compound & symmetry & case & functional & result \\
\hline
delafossite PdCoO2 & R-3m & +2.4% shear strain between [11-20] and [1-100] & DFT-LDA & average DOS within approximately ±0.2 eV of the Fermi level 0.256 states/eV per atom; average electron speed at the Fermi level 3.463 10⁵ m/s \\
Zr-Co-Ir-In compound Zr$_2$CoIr$_3$In$_2$ & C222, no. 21 & biaxial ε$_∥$ = +2%, (010) plane & GGA-PBEsol & average DOS within approximately ±0.2 eV of the Fermi level 0.403 states/eV per atom; elastic strain energy 9.221 meV atom⁻¹; mean biaxial stress (tension positive) 3.960 GPa \\
La-Ir-Ga compound LaIrGa$_3$ & I4mm, no. 107 & - & HSE & average DOS within approximately ±0.2 eV of the Fermi level 0.490 states/eV per atom; polycrystalline shear modulus in the Voigt-Reuss-Hill approximation 31.44 GPa; Hill-averaged Young's modulus 84.71 GPa; C$_{11}$ 127.6 GPa; C$_{12}$ 55.81 GPa; C$_{13}$ 83.20 GPa \\
Pt$_2$Se$_3$Te & P3m1, no. 156 & uniaxial [1$\bar{1}$00] strain of +2%, laterally clamped & rVV10 & average DOS within approximately ±0.2 eV of the Fermi level 0.328 states/eV per atom; elastic strain energy 4.175 meV atom⁻¹; σ$_{uniaxial}$ (tensile > 0) 2.885 GPa \\
CuAl2-type AgIn$_2$ & - & biaxial ε$_∥$ = -1.5%, (110) plane & r²SCAN+D4+SOC & average DOS within approximately ±0.2 eV of the Fermi level 0.372 states/eV per atom; elastic strain energy 0.854 meV atom⁻¹; mean biaxial stress (tension positive) -0.564 GPa \\
ScNb$_2$Si (scandium niobium silicide) & P4/mmm, no. 123 & - & LDA (VWN) & average DOS within approximately ±0.2 eV of the Fermi level 0.841 states/eV per atom \\
Co$_3$NiSi$_4$ (cobalt nickel silicide) & R3, no. 146 & - & HSE & average DOS within approximately ±0.2 eV of the Fermi level 0.277 states/eV per atom \\
W-Ru-Al compound WRu$_3$Al$_2$ & P4/mmm, no. 123 & biaxial ε$_∥$ = +2%, (100) plane & HSE & average DOS within approximately ±0.2 eV of the Fermi level 0.299 states/eV per atom; mean biaxial stress (tension positive) 7.303 GPa \\
HfNbMo$_2$N$_4$ (hafnium niobium molybdenum nitride) & P2/m, no. 10 & - & GGA-PBEsol & average DOS within approximately ±0.2 eV of the Fermi level 0.407 states/eV per atom; polycrystalline shear modulus in the Voigt-Reuss-Hill approximation 193.5 GPa; Hill-averaged Young's modulus 486.4 GPa; polycrystalline Poisson's ratio ν (Hill average) 0.257; v$_L$ (polycrystal) 7.566 km/s; transverse sound velocity v$_t$ of the polycrystalline aggregate 4.327 km/s \\
Cu3Si & Pm-3m & on the lattice of Cu3Ge & GGA-PBEsol & average DOS within approximately ±0.2 eV of the Fermi level 0.311 states/eV per atom; average electron speed at the Fermi level 9.411 10⁵ m/s \\
LaIr$_3$Ge$_2$ (lanthanum iridium germanide) & P6/mmm, no. 191 & - & MS-PBEl & average DOS within approximately ±0.2 eV of the Fermi level 0.330 states/eV per atom \\
Nb-Ru compound NbRu$_3$ & Pmm2, no. 25 & lattice parameters set to MoRu$_3$ values & TPSS & average DOS within approximately ±0.2 eV of the Fermi level 1.096 states/eV per atom; average electron speed at the Fermi level 3.656 10⁵ m/s \\